| Compound | System | Functional | Remark | Reaction energy of the conversion [eV] |
|---|---|---|---|---|
| bare r-TiO<sub>2</sub>(110) (r = rutile) | reaction Ti* + TaCl5(g) → [1 Ta in Ti's place, with 1 Cl adsorbed]* + TiCl4(g) at a top Ti atom (originally bonded to 5 O), 1.15 nm² surface cell | rev-vdW-DF2//r2SCAN+rVV10 | not checked against measurements; sensitive to the slab's thickness | -0.92 |
| bare beta-Ga<sub>2</sub>O<sub>3</sub>(010) | reaction Ga* + WCl6(g) → [1 W in Ga's place, with 3 Cl adsorbed]* + GaCl3(g) at a top Ga atom (originally bonded to 3 O), 1.37 nm² surface cell | rev-vdW-DF2//r2SCAN+rVV10 | not checked against measurements; the surface is metastable, as it has a lower form | -5.71 |
| clean MgO(100) | reaction Mg* + MoF6(g) → [1 Mo in Mg's place, with 4 F adsorbed]* + MgF2(g) at a top Mg atom (originally bonded to 5 O), 1.41 nm² surface cell | ωB97M-V//r2SCAN+rVV10 | not checked against measurements | -2.34 |
| clean Sc<sub>2</sub>O<sub>3</sub>(111) slab with the bixbyite structure | reaction Sc* + Al(CH3)3(g) → [1 Al in Sc's place]* + Sc(CH3)3(g) at a top Sc atom (originally bonded to 5 O), 1.67 nm² surface cell | ωB97M-V//r2SCAN+rVV10 | not checked against measurements | 3.00 |
| clean (-111) facet of m-HfO<sub>2</sub> | reaction Hf* + 2 B(CH3)3(g) → [2 B in Hf's place, with 2 CH3 adsorbed]* + Hf(CH3)4(g) at a top Hf atom (originally bonded to 6 O), 1.31 nm² surface cell | rev-vdW-DF2//r2SCAN+rVV10 | not checked against measurements | 3.48 |
| a-SiO<sub>2</sub> carrying 1.4 free OH nm⁻² | reaction Si* + ZrCl4(g) → [1 Zr in Si's place]* + SiCl4(g) at a top Si atom (originally bonded to 4 O), 1.45 nm² surface cell | rev-vdW-DF2//r2SCAN+rVV10 | not checked against measurements; one patch of a glass that a learned potential made; the site is in a strained three-membered ring; the surface is metastable, as it has a lower form | 0.79 |
| bare (01-12) surface of α-Fe<sub>2</sub>O<sub>3</sub> | reaction Fe* + SiCl4(g) → [1 Si in Fe's place, with 1 Cl adsorbed]* + FeCl3(g) at a top Fe atom (originally bonded to 5 O), 1.35 nm² surface cell | HSE06-D3(BJ)//r2SCAN+rVV10 | not checked against measurements; a state may be metastable | -1.21 |
| bare r-SnO<sub>2</sub>(110) (r = rutile) | reaction Sn* + MoF6(g) → [1 Mo in Sn's place, with 2 F adsorbed]* + SnF4(g) at a top Sn atom (originally bonded to 5 O), 1.29 nm² surface cell | RPBE//r2SCAN+rVV10 | not checked against measurements; sensitive to the slab's thickness | -0.23 |
| clean Y<sub>2</sub>O<sub>3</sub>(111) slab with the bixbyite structure | reaction Y* + WCl6(g) → [1 W in Y's place, with 3 Cl adsorbed]* + YCl3(g) at a top Y atom (originally bonded to 5 O), 1.94 nm² surface cell | RPBE//r2SCAN+rVV10 | not checked against measurements | -6.62 |
| clean CaO(100) | reaction Ca* + TiCl4(g) → [1 Ti in Ca's place, with 2 Cl adsorbed]* + CaCl2(g) at a top Ca atom (originally bonded to 5 O), 1.37 nm² surface cell | rev-vdW-DF2//r2SCAN+rVV10 | not checked against measurements | -1.81 |
| bare wz-ZnO(10-10) | reaction Zn* + BCl3(g) → [1 B in Zn's place, with 1 Cl adsorbed]* + ZnCl2(g) at a top Zn atom (originally bonded to 3 O), 1.34 nm² surface cell | rev-vdW-DF2//r2SCAN+rVV10 | not checked against measurements | -2.95 |
| bare NiO(100) | reaction Ni* + HfCl4(g) → [1 Hf in Ni's place, with 2 Cl adsorbed]* + NiCl2(g) at a top Ni atom (originally bonded to 5 O), 1.38 nm² cell | ωB97M-V//r2SCAN+rVV10 | not checked against measurements | -1.69 |